Simulation summary

Calculations on the band of the symmetric Ge-O stretch of OH bonded to Ge (one mode per cell) at the reacting site before the step Ge-O-H* + Hf(NMe2)4 → Ge-O-Hf(NMe2)3* + HNMe2 (earlier: GeCl4 binds at O-H and loses Cl as HCl, then H2O replaces the grafted group's Cl with OH, releasing HCl (three times)) on α-cristobalite SiO2(101) with 4.9 single silanols per nm² (1.6 nm² cell) with r2SCAN+rVV10 (remark: such values missed their lab check in r2SCAN+rVV10; less sure, as it couples to atoms that were held) yield a harmonic wavenumber of 704 cm-1 and a harmonic wavenumber with D in place of H of 688 cm-1.